{"compound": "Al3InSb3As", "space_group": "R3m", "method": "r²SCANh", "remark": "doubtful: it includes the strain energy of another functional's geometry", "ΔE_mix vs. P-43m In4Sb3As and P-43m Al4Sb3As [meV per atom]": 5.568}